According to r2SCAN, Sc3Si5 on CdZnTe2(110) has an interfacial energy γ of 0.304 J m⁻².
At the r2SCAN level, an Os/AlGaAs₂(001) Schottky contact shows an interfacial energy γ of 1.95 J m⁻².
At the r2SCAN level, a NbSi₂/InGaAs₂(001) Schottky contact shows an interfacial energy γ of 1.44 J m⁻².
According to r2SCAN, a TaSi₂/SiGe(100) Schottky contact has an interfacial energy γ of 1.67 J m⁻².
At the r2SCAN level, Ti3SiC2 on Si(110) shows an interfacial energy γ of 0.887 J m⁻².
According to r2SCAN, a Be/InAs(100) Schottky contact has an interfacial energy γ of 1.49 J m⁻².
At the r2SCAN level, an Ir/InAs(110) Schottky contact shows an interfacial energy γ of 1.09 J m⁻².
At the r2SCAN level, a Be/CdZnTe₂(110) Schottky contact shows an interfacial energy γ of 1.74 J m⁻².
According to r2SCAN, a Mo₂C/InP(110) Schottky contact has an interfacial energy γ of 1.27 J m⁻².
According to r2SCAN, a PdSi/Si(100) Schottky contact has an interfacial energy γ of 1.03 J m⁻².
According to r2SCAN, Mg on CdS(10-10) has an interfacial energy γ of -1.46 J m⁻².
According to r2SCAN, an Ag/Si(111) Schottky contact has an interfacial energy γ of 0.678 J m⁻².